Simulation summary

* transition state in the aqueous oxidation of the Ge-Ge bond of GeH2-Ge on an edge of a ten-atom cage cut from germanium and capped with H, as on a (100) face (a cluster model of germanium) by H2O2, 3 further explicit waters, etchant at 1 mol/L, one-step oxidation; at this point: 2 Ge-O bonds form, Ge-Ge breaks, O-O breaks and H transfer: ωB97M-V/SMD//B3LYP-D4 (remark: probably too high, as this functional overestimates saddles with a long O-O bond) Ge-Ge Wiberg bond order (bond to the leaving group) 0.67, intrinsic atomic orbital charge on the central Ge 0.27 e, intrinsic atomic orbital charge on the leaving Ge 0.15 e, Ge-O Wiberg bond order (forming bond) 0.24
* the transition state in the aqueous oxidation of the Ge-Ge bond of GeH3-GeH3 (a cluster model of germanium) by H2SO5, 3 further explicit waters, etchant at 1 mol/L, its parts already together, one-step oxidation; at this point: 2 Ge-O bonds form, Ge-Ge breaks, O-O breaks and 2 H transfers: ωB97M-V/SMD//B3LYP-D4 (remark: probably too high, as this functional overestimates saddles with a long O-O bond) Ge-Ge Wiberg bond order (bond to the leaving group) 0.71, intrinsic atomic orbital charge on the central Ge 0.38 e, intrinsic atomic orbital charge on the leaving Ge 0.36 e, Ge-O Wiberg bond order (forming bond) 0.22
* first intermediate in the aqueous cleavage of the Ge-Ge bond of GeH(OH)2-GeH3 (a cluster model of germanium) by OH⁻ with N(CH3)4⁺, 3 further explicit waters, etchant at 1 mol/L, its parts already together, associative path; at this point: adduct: ωB97M-V/SMD//B3LYP-D4 Ge-Ge Wiberg bond order (bond to the leaving group) 0.92, intrinsic atomic orbital charge on the central Ge 1.04 e, intrinsic atomic orbital charge on the leaving Ge 0.20 e
* the first intermediate in the aqueous cleavage of the Ge-Ge bond of Ge(OH)2F-GeH3 (a cluster model of germanium) by OH⁻, 3 further explicit waters, etchant at 1 mol/L, associative path; at this point: adduct: ωB97M-V/SMD//B3LYP-D4 Ge-Ge Wiberg bond order (bond to the leaving group) 0.89, intrinsic atomic orbital charge on the central Ge 1.37 e, intrinsic atomic orbital charge on the leaving Ge 0.23 e
* second transition state in the aqueous cleavage of the Ge-Ge bond of Ge(GeH3)(OH)2-GeH3 (a cluster model of germanium) by HF, 4 further explicit waters, etchant at 1 mol/L, associative path; at this point: Ge-Ge breaks: ωB97M-V/SMD//B3LYP-D4 Ge-Ge Wiberg bond order (bond to the leaving group) 0.12, intrinsic atomic orbital charge on the central Ge 1.35 e, intrinsic atomic orbital charge on the leaving Ge -0.35 e